Calculated properties

We ran r2SCAN with HSE06 band edges on La_Ba in hexagonal barium aluminum borate difluoride in No. 190 (in the growth that favours it most) (remark: further charges may be stable) and found that its formation energy with Fermi level at valence band top (charge +1) is -3.99 eV, its formation energy with Fermi level at valence band top (charge 0) is 3.21 eV, its formation energy with Fermi level at valence band top (charge -1) is 10.28 eV, its formation energy with Fermi level at valence band top (charge -2) is 18.16 eV and its formation energy with Fermi level at valence band top (charge -3) is 25.98 eV.
We ran r2SCAN+rVV10 on Bi(0001) on K-terminated KMgF3(001) and found that its spacing is 3.43 Å.
We ran r2SCAN on TlV2Cl6 in C2/m and found that its magnon bandwidth is 58 meV, its spin wave stiffness is 91 meV Å² and its exchange stiffness is 0.76 pJ/m.
When a neutral Ti vacancy in Ti2AlC in R-3m (Ti-rich) is calculated with r2SCAN (remark: ends as Al on Ti's site beside a vacancy of Al), the change of net moment is 0.0 μB.
We ran r2SCAN on tetragonal In7AuBa2 in No. 115 and found that its quadrupole coupling size (Au) is 122 MHz and its highest NQR line (Au) is 61.0 MHz.
We ran r2SCAN+rVV10 with HSE06 band edges on Pm-3m Sc3InN(111) on R-3m Ge4As2Te7(0001) (remark: this method failed a lab check: a barrier's change between two metals on one substrate) and found that its electron barrier is -0.06 eV.
When orthorhombic sodium acid fluoride in No. 58 (at 300 K) is calculated with r2SCAN, the lattice thermal conductivity (b) is 4.6 W/(m K).
We ran r2SCAN on monoclinic PdHgKF6 in No. 5 and found that its quadrupole coupling size (Hg) is 186 MHz and its highest NQR line (Hg) is 94.4 MHz.
When electrons in hexagonal GST225 in No. 164 is calculated with r2SCAN+SOC (remark: The undoped crystal's own electrons and holes change the coefficient by 10 μV/K or more up to 10¹⁹ per cm³ at 300 K, up to 10²⁰ at 600 K and up to 10²¹ at 900 K, and the second set's often at heavier doping and lower temperature too. Those values, of which some even have their sign reversed, hang on the gap, and on giving electrons and holes the same relaxation time. r2SCAN usually makes a gap too narrow), the Seebeck coefficient at 300 K (doping 1e+21 per cm³) is -47 μV/K.
We ran r2SCAN on Ta2RhAu in P4/mmm and found that its field gradient Vzz (Ta) is 3.71 ×10²¹ V/m², its field gradient's asymmetry (Ta) is 0.00, its quadrupole coupling size (Ta) is 285 MHz, its highest NQR line (Ta) is 61.0 MHz, its field gradient Vzz (Au) is -24.2 ×10²¹ V/m² and its field gradient's asymmetry (Au) is 0.00.
When monoclinic Ba2Bi2O5(100)/cubic BeSe(111)A is calculated with r2SCAN+rVV10, the work of separation is 0.96 J/m², the shortest distance across is 1.52 Å and the interface dipole is -1.36 eV.
We ran HSE06+SOC on pyrite-type ruthenium diselenide and found that its undoped Seebeck coefficient (900 K) is -538 μV/K.